Calculated properties

When Si on Sc's site next to a vacancy of Sc in cubic Sc2O3 (space group Ia-3) is calculated with hybrid DFT (HSE06) (remark: the host may rearrange around Si_Sc–v_Sc(+3); the host may rearrange around Si_Sc–v_Sc(+2)), the transition level above valence band (+3/+2) is 0.57 eV and the transition level below conduction band (+3/+2) is 5.13 eV.